1. gas-phase dissociative ionization e⁻ + HfF4(thf) → HfF4 + THF⁺ + 2 e⁻, thf: tetrahydrofuran: PBE0-D3(BJ)//ωB97X-D3(BJ) (remark: not checked against measurements) thermodynamic energy threshold E_thr at 0 K 10.01 eV